Calculated properties

With HSE, we obtain for the (110) facet of ordered InTe0.5S0.5 (space group Pmn2_1) (15.6 Å thick layer) (remark: doubtful: it includes the strain energy of another functional's geometry) a surface energy of 0.23 J/m².

With r²SCAN+rVV10, we obtain for Co3NiPd2Pt2 (space group P-4m2) a density of states within about 0.4 eV of the Fermi level of 0.876 states/eV per atom, a spin polarisation near the Fermi level of -67.88 % and a largest spin moment on one atom of 2.231 μB.